Calculated properties

Crystal  Symmetry  Case  Method  Result
Hf4C2PS  P-6m2  -  r2SCAN  C11 343 GPa; C12 90.4 GPa; C13 111 GPa; C33 370 GPa; C44 157 GPa
SnIn₂Se₅  P1, no. 1  119Sn Mössbauer parameters  r²SCAN+rVV10  Sn Mössbauer shift δ (w.r.t. CaSnO₃ or SnO₂) 1.68 mm/s; Mössbauer quadrupole splitting of tin -1.05 mm/s; electric field gradient Vzz at Sn 11.7 ×10²¹ V/m²; EFG asymmetry parameter η at the Sn site 0.70
orthorhombic trichromium dicarbide  -  -  r2SCAN  minimum Cr–C interatomic distance 2.01 angstrom
AlGa₃Hf₄  Pmm2, no. 25  -  r2SCAN  electric field gradient Vzz at Al 0.85 ×10²¹ V/m²; EFG asymmetry parameter η at the Al site 0.31; magnitude of e²qQ/h at the Al site 3.02 MHz; frequency of the uppermost Al NQR line 0.889 MHz